Calculated properties

r²SCAN run on single oxygen vacancy with 2 extra F near the amorphous SiO2/amorphous InGaZnO4 heterointerface (model 2), 3.2 Å into the amorphous InGaZnO4 from interface 1 (remark: one site in one model; a nearby site is lower; a lower state of another sort isn't counted; a lower structure may be missing; includes a wider rearrangement of the stack; not checked against measurements) finished: binding energy of 2 F atoms relative to separate interstitials 7.0 Å into amorphous InGaZnO4 (positive if bound), Fermi level at the amorphous InGaZnO4 valence-band edge = 3.43 eV